DFT results

Crystal; Case; Method; Remark; Lower limit of log_10[R_uptake(Cu(111))/R_uptake(TiO2)] at 150 °C; Lower limit of log_10[R_uptake(Cu(111))/R_uptake(TiO2)] at 250 °C; Lower limit of log_10[R_uptake(Cu(111))/R_uptake(TiO2)] at 350 °C; log10(uptake rate on Cu(111) / uptake rate on TiO2) at 150 °C, upper limit; log10(uptake rate on Cu(111) / uptake rate on TiO2) at 250 °C, upper limit; log10(uptake rate on Cu(111) / uptake rate on TiO2) at 350 °C, upper limit
bare Cu(111) vs. a-TiO2 (4.1 OH/nm²); initial uptake of dichlorobis(cyclopentadienyl)hafnium with no inhibitor, at 10 Pa precursor; transition-state theory on rev-vdW-DF2//r2SCAN+rVV10 (no better than guessing on published processes); "this method missed its lab check on sticking probabilities; first steps on ideal surfaces, not a film's selectivity; one patch of a glass that a learned potential made; the limits are for a further step that takes 1 s or no time; this approach missed its lab check on selectivity; uptake on Cu(111) may be too high; uptake on TiO2 may be too high"; -10.2; -10.7; -9.8; -2.2; -1.6; -1.1